Simulation summary

reaction 1/2 TiSi2(s) + SiH2I2(g) → 2 Si(s) + 1/2 TiI4(g) + H2(g) / r2SCAN+rVV10//rev-vdW-DF2 (remark: this method missed its lab check, putting depositions too far uphill) / electronic reaction energy ΔE_r -0.32 eV / reaction free energy at 200 °C with each gas at 1 bar -0.51 eV / reaction free energy at 300 °C with each gas at 1 bar -0.55 eV / reaction free energy at 400 °C with each gas at 1 bar -0.59 eV
reaction Al(CH3)3(g) → 1/4 Al4C3(s) + 9/4 CH4(g) / RPBE//rev-vdW-DF2 (remark: this method missed its lab check, putting depositions too far uphill) / electronic reaction energy ΔE_r -1.28 eV / reaction free energy at 200 °C with each gas at 1 bar -1.62 eV / reaction free energy at 300 °C with each gas at 1 bar -1.69 eV / reaction free energy at 400 °C with each gas at 1 bar -1.75 eV
the reaction Co(iPr-amd)2(g) + 3/2 Al(CH3)2Cl(g) → CoAl(s) + 1/2 AlCl3(g) + 17/6 CH3CHCH2(g) + 2 CH3CN(g) + 2 HCN(g) + 9/2 CH4(g), iPr-amd: N,N'-diisopropylacetamidinate / RPBE//rev-vdW-DF2 (remark: this method missed its lab check, putting depositions too far uphill) / electronic reaction energy ΔE_r 0.61 eV / reaction free energy at 200 °C with each gas at 1 bar -6.89 eV / reaction free energy at 300 °C with each gas at 1 bar -8.29 eV / reaction free energy at 400 °C with each gas at 1 bar -9.66 eV
the reaction Ru(PF3)5(g) + 15 CH3CH(CH3)OH(g) → Ru(s) + 15 CH3C(CH3)O(g) + 5 PH3(g) + 15 HF(g) / RPBE//rev-vdW-DF2 (remark: this method missed its lab check, putting depositions too far uphill) / electronic reaction energy ΔE_r 15.50 eV / reaction free energy at 200 °C with each gas at 1 bar -2.08 eV / reaction free energy at 300 °C with each gas at 1 bar -5.16 eV / reaction free energy at 400 °C with each gas at 1 bar -8.26 eV
the reaction 3 MoO2Br2(g) + 4 CO(g) → Mo(s) + 2 MoOBr3(g) + 4 CO2(g) / RPBE//rev-vdW-DF2 (remark: this method missed its lab check, putting depositions too far uphill) / electronic reaction energy ΔE_r -2.00 eV / reaction free energy at 200 °C with each gas at 1 bar -0.85 eV / reaction free energy at 300 °C with each gas at 1 bar -0.67 eV / reaction free energy at 400 °C with each gas at 1 bar -0.49 eV
reaction IrH(CO)4(g) → Ir(s) + 4 CO(g) + 1/2 H2(g) / RPBE//rev-vdW-DF2 (remark: this method missed its lab check, putting depositions too far uphill) / electronic reaction energy ΔE_r 2.60 eV / reaction free energy at 200 °C with each gas at 1 bar 0.12 eV / reaction free energy at 300 °C with each gas at 1 bar -0.34 eV / reaction free energy at 400 °C with each gas at 1 bar -0.81 eV
reaction NbI5(g) + 17/3 SiH4(g) → NbSi2(s) + 2/3 SiHI3(g) + 3 SiH3I(g) + 13/2 H2(g) / RPBE//rev-vdW-DF2 (remark: this method missed its lab check, putting depositions too far uphill) / electronic reaction energy ΔE_r -1.58 eV / reaction free energy at 200 °C with each gas at 1 bar -3.64 eV / reaction free energy at 300 °C with each gas at 1 bar -4.02 eV / reaction free energy at 400 °C with each gas at 1 bar -4.42 eV
reaction Rh(acac)(cod)(g) → Rh(s) + CH2CO(g) + 5 C2H2(g) + CO(g) + 7/2 H2(g), acac: acetylacetonate, cod: 1,5-cyclooctadiene / r2SCAN+rVV10//rev-vdW-DF2 (remark: this method missed its lab check, putting depositions too far uphill) / electronic reaction energy ΔE_r 16.75 eV / reaction free energy at 200 °C with each gas at 1 bar 8.18 eV / reaction free energy at 300 °C with each gas at 1 bar 6.69 eV / reaction free energy at 400 °C with each gas at 1 bar 5.18 eV
reaction Co(iPr-amd)2(g) + 4 SiH3Cl(g) → CoSi2(s) + 2 CH3CCH(g) + 2 SiCl2(g) + 4 CH3CN(g) + C2H4(g) + 11 H2(g), iPr-amd: N,N'-diisopropylacetamidinate / r2SCAN+rVV10//rev-vdW-DF2 (remark: this method missed its lab check, putting depositions too far uphill) / electronic reaction energy ΔE_r 13.70 eV / reaction free energy at 200 °C with each gas at 1 bar 1.52 eV / reaction free energy at 300 °C with each gas at 1 bar -0.61 eV / reaction free energy at 400 °C with each gas at 1 bar -2.74 eV
reaction RuCp2(g) + 1/2 Si2H6(g) → RuSi(s) + 2 CpH(g) + 1/2 H2(g) / RPBE//rev-vdW-DF2 (remark: this method missed its lab check, putting depositions too far uphill) / electronic reaction energy ΔE_r -1.27 eV / reaction free energy at 200 °C with each gas at 1 bar -1.95 eV / reaction free energy at 300 °C with each gas at 1 bar -2.10 eV / reaction free energy at 400 °C with each gas at 1 bar -2.25 eV
reaction 17/2 CoSi2(s) + Co(CH2CHCH2)(CO)3(g) → 19/2 CoSi(s) + 3/2 SiO2(s) + 6 SiC(s) + 5/2 H2(g) / r2SCAN+rVV10//rev-vdW-DF2 (remark: this method missed its lab check, putting depositions too far uphill) / electronic reaction energy ΔE_r -12.51 eV / reaction free energy at 200 °C with each gas at 1 bar -12.58 eV / reaction free energy at 300 °C with each gas at 1 bar -12.50 eV / reaction free energy at 400 °C with each gas at 1 bar -12.42 eV
reaction Ti(N(CH3)2)2Cl2(g) + 3 SiH2Cl2(g) → TiSi2(s) + 2 CH3NCH2(g) + SiCl2(g) + H2(g) + 6 HCl(g) / r2SCAN+rVV10//rev-vdW-DF2 (remark: this method missed its lab check, putting depositions too far uphill) / electronic reaction energy ΔE_r 9.71 eV / reaction free energy at 200 °C with each gas at 1 bar 5.48 eV / reaction free energy at 300 °C with each gas at 1 bar 4.71 eV / reaction free energy at 400 °C with each gas at 1 bar 3.93 eV
reaction Cu(P(CH3)3)(acac)(g) + 9/2 [AlH(CH3)2]2(g) → CuAl2(s) + AlH2(acac)(g) + 6 Al(CH3)3(g) + P(CH3)3(g) + 7/2 H2(g), acac: acetylacetonate / r2SCAN+rVV10//rev-vdW-DF2 (remark: this method missed its lab check, putting depositions too far uphill) / electronic reaction energy ΔE_r 1.36 eV / reaction free energy at 200 °C with each gas at 1 bar -3.12 eV / reaction free energy at 300 °C with each gas at 1 bar -3.96 eV / reaction free energy at 400 °C with each gas at 1 bar -4.81 eV
reaction 10 NiAl(s) + [Al(N(CH3)2)3]2(g) → 2 Ni5Al3(s) + 6 AlN(s) + 3 C(s) + 9 CH4(g) / rev-vdW-DF2 (remark: this method missed its lab check, putting depositions too far uphill) / electronic reaction energy ΔE_r -14.63 eV / reaction free energy at 200 °C with each gas at 1 bar -19.82 eV / reaction free energy at 300 °C with each gas at 1 bar -20.74 eV / reaction free energy at 400 °C with each gas at 1 bar -21.63 eV
the reaction Al3Sc(s) + AlH3(N(CH3)3)(g) → Al4C3(s) + ScN(s) + 6 H2(g) / rev-vdW-DF2 (remark: this method missed its lab check, putting depositions too far uphill) / electronic reaction energy ΔE_r -2.34 eV / reaction free energy at 200 °C with each gas at 1 bar -5.94 eV / reaction free energy at 300 °C with each gas at 1 bar -6.46 eV / reaction free energy at 400 °C with each gas at 1 bar -7.01 eV
net ALD reaction TiI4(g) + 4/3 SiH3N(CH3)2(g) → TiSi(s) + 8/3 HI(g) + 4/3 HN(CH3)2(g) + 1/3 SiI4(g) / rev-vdW-DF2 (remark: this method missed its lab check, putting depositions too far uphill) / electronic reaction energy ΔE_r 2.20 eV / reaction free energy at 200 °C with each gas at 1 bar 1.07 eV / reaction free energy at 300 °C with each gas at 1 bar 0.84 eV / reaction free energy at 400 °C with each gas at 1 bar 0.62 eV